We ran LDA on the (110) surface of CaLaNiCu in Amm2 (8.5 Å film) (remark: doubtful: it includes the strain energy of another functional's geometry) and found that its surface energy is 0.94 J/m2.
When the (11-20) surface of Ag3Cu4 in R-3m (6.8 Å film) is calculated with r2SCAN, the surface energy is 1.19 J/m2.
We ran GAM on the (110) surface of PdNiZnIn in F-43m (10.9 Å film) and found that its surface energy is 1.10 J/m2.
We ran LDA on the (11-20) surface of Cs2LiIrBr6 in P-3m1 (14.9 Å film) (remark: doubtful: it includes the strain energy of another functional's geometry) and found that its surface energy is 0.18 J/m2.
When RhCo(100) in No. 141 (slab thickness = 5.4 Å) is calculated with PET-OMat-S (machine-learned potential), the surface energy is 2.39 J/m2.
When ordered MgIn₀.₇₅Ga₀.₂₅(110) in No. 123 (slab thickness = 6.8 Å) is calculated with HSE12 (remark: doubtful: it includes the strain energy of another functional's geometry), the surface energy is 0.67 J/m2.
When MgPb₄S₂Se₃(112̄0) in No. 160 (slab thickness = 4.2 Å) is calculated with r²SCAN+rVV10 (remark: doubtful: the cells may differ in a second way, such as a distortion that only some of them made, so their differences needn't come from the stated change), the surface energy is 0.33 J/m2.
We ran vdW-DF3-opt2 on the (010) surface of NaSnF2Cl in P21/m (9.9 Å film) (remark: doubtful: it includes the strain energy of another functional's geometry) and found that its surface energy is 0.32 J/m2.
When NaCaP(110) in No. 216 (slab thickness = 4.7 Å) is calculated with PET-OMat-S (machine-learned potential), the surface energy is 0.50 J/m2.
We ran PBEsol on the (001) surface of Sc4BBi2 in I4/mmm (15.0 Å film) and found that its surface energy is 0.56 J/m2.
We ran r²SCAN+rVV10 on the (010) surface of AuNi3Sn3 in Cm (4.0 Å film) (remark: doubtful: it includes the strain energy of another functional's geometry) and found that its surface energy is 1.37 J/m2.
We ran HSE06 on In₂Ti₂O₇(110) in No. 12 (slab thickness = 5.2 Å) and found that its surface energy is 0.89 J/m2.